Computed values

DD-r2SCAN gives a Fe substitutional on Ti (Fe<sub>Ti</sub>) in rutile titanium dioxide (N↑ − N↓ equivalent to 4 μB at q = +2 and 3 μB at q = +1) (remark: one charge is never the lowest (negative U); the spin is unsure; depends on the cell's size; from an extrapolated curve; such values missed their lab check) a relaxation energy (charge +2, from the geometry of charge +1) of 0.83 eV and a Huang Rhys factor (charge +2, from the geometry of charge +1) of 21.

r2SCAN predicts that a pair made of the O vacancy and a Ga substitutional on Hf (V<sub>O</sub>–Ga<sub>Hf</sub>) in ordered Hf<sub>0.5</sub>Zr<sub>0.5</sub>O<sub>2</sub> (Pc) (O site, 2 Hf + 1 Zr neighbours at a mean 2.11 Å, net moment 1 μB at charge -2 and 0 μB at charge -3) (remark: it has rearranged away from the named sites; such values missed their lab check) has a relaxation energy (charge -2, from the geometry of charge -3) of 0.78 eV, a Huang Rhys factor (charge -2, from the geometry of charge -3) of 30, an effective phonon energy (charge -2, along the -2/-3 configuration coordinate) of 19 meV, a relaxation energy (charge -3, from the geometry of charge -2) of 0.66 eV, a Huang Rhys factor (charge -3, from the geometry of charge -2) of 22 and an effective phonon energy (charge -3, along the -2/-3 configuration coordinate) of 20 meV.

DD-r2SCAN predicts that Mg on Si's site next to Si on C's site in 4H-SiC (P63mc) (on the quasi-cubic site of C and the quasi-cubic site of Si, net spin 0 μB at charge 0 and 1 μB at charge -1) (remark: such values missed their lab check) has a relaxation energy (charge 0, from the geometry of charge -1) of 0.34 eV, a Huang Rhys factor (charge 0, from the geometry of charge -1) of 7.1, an effective phonon energy (charge 0, along the 0/-1 configuration coordinate) of 40 meV, a relaxation energy (charge -1, from the geometry of charge 0) of 0.38 eV, a Huang Rhys factor (charge -1, from the geometry of charge 0) of 7.6 and an effective phonon energy (charge -1, along the 0/-1 configuration coordinate) of 42 meV.

HISS predicts that Sn on Si's site next to a vacancy of Si in α-quartz SiO2 (P3221) (net spin 0 μB at charge -2 and 1 μB at charge -3) (remark: the same atoms are lower as another defect; a lower electronic state was found; it has rearranged away from the named sites; one charge is never the lowest (negative U); an unsure charge correction; from an extrapolated curve; such values missed their lab check) has a relaxation energy (charge -3, from the geometry of charge -2) of 4.14 eV.